DFT results

[HSE] LiCuAl2Se4 [I-4]: reciprocal of the direction-averaged inverse hole effective mass = 0.658 m_e
[SG4] Cs2PdBiSb [Amm2], 1 + 1 superlattice (remark: doubtful): reciprocal of the direction-averaged inverse hole effective mass = 1.028 m_e